Computed values

We ran DFT-r2SCAN on the (100) surface of BaIrPtGa2 (space group P4/nmm) (10.9 Å thick) and found that its work function is 3.42 eV.

When SrMg6AlIn (space group P4mm) is calculated with DFT-r2SCAN, the density is 2.778 g/cm³, the mean distance to the nearest neighbour is 2.975 Å, the lattice constant a is 4.642 Å, the lattice constant c is 10.41 Å, the mean distance from Al to its 5 nearest neighbours is 2.801 Å and the mean distance from In to its 5 nearest neighbours is 2.873 Å.

We ran r2SCAN+rVV10 on substitutional Pt on the Sn site (PtSn) in Heusler MnCo2Sn (site fraction 1/8) and found that its substitution energy is 0.19 eV.

When the (010) surface of Sr2Bi2O2Te3 (space group C2/m) (4.2 Å thick) is calculated with DFT-r2SCAN, the ionization energy is 5.05 eV.

When the (311) surface of L12 Fe3Ga (4.3 Å thick) is calculated with r2SCAN+rVV10, the net magnetic moment is 2.04 μB/atom.

Experiment gives undoped AlSb (zincblende, F-43m) a band gap of 1.58 eV (300 K). We ran DFT-r2SCAN on substitutional vanadium on the Al site in aluminium antimonide (site fraction 1/16) and found that its calculated widest gap near the Fermi level is 1.001 eV and its calculated gap between filled and empty levels is 1.001 eV.

We ran SevenNet-0 (machine-learned potential) on Pt2Ag3 (space group I4/mmm) (remark: without LO-TO splitting) and found that its highest zone-center phonon frequency is 162 cm-1.

We ran PET-OMat-S (machine-learned potential) on substitutional I on the Te site (ITe) (next to 1 Hg, 1 Mg and 2 Zn) in Mg2HgZnTe4 (space group Pm) (site fraction 1/16) and found that its substitution energy is 0.09 eV.

We ran DFT (LDA) on the (001) surface of CsBeF3 (space group P212121) (19.4 Å film) (remark: doubtful: it includes the strain energy of another functional's geometry) and found that its surface energy is 0.17 J/m2.

We ran LAK on substitutional N on the P site (NP) (next to 3 Nb and 3 Ta) in TaNbMoP3 (space group P3m1) (site fraction 1/12) and found that its density of states within about 0.4 eV of the Fermi level is 0.338 states/eV per atom.

When KH4F5 (space group I4_1/a) is calculated with GW (G0W0 from r2SCAN), the calculated widest gap near the Fermi level is 12.64 eV and the calculated gap between filled and empty levels is 12.64 eV.

We ran BLYP on the (100) surface of IrPd2Zn5 (space group I4/mmm) (9.7 Å thick) and found that its work function is 3.96 eV.